- cubic ZrC (Fm3̄m), under (110)[11̄0] shear, all other stress components relaxed: DFT-r2SCAN separation of the zirconium–carbon neighbours most extended by the load when sheared to 0% strain 2.356 Å, separation of the zirconium–carbon neighbours most extended by the load when sheared to 1.4% strain 2.373 Å, separation of the zirconium–carbon neighbours most extended by the load when sheared to 3.5% strain 2.400 Å, separation of the zirconium–carbon neighbours most extended by the load when sheared to 7% strain 2.449 Å, separation of the zirconium–carbon neighbours most extended by the load when sheared to 10.5% strain 2.503 Å